First-principles data

fluorinated monoclinic HfO2(-111), with 18.3 F per nm², recoil ejection of HfF from the surface, kick along the outward normal to the group HfF as a whole with ligands that it shared with its neighbours, which has 4 Hf-O, 3 Hf-F and 1 F-Hf bonds to the surface and whose Hf lies 2.72 Å below the highest atom, 1.31 nm² cell at 0 K
functional: HSE06 on r²SCAN geometries
remark: not checked against measurements
neutral HfF removal energy at frozen geometry: 19.48 eV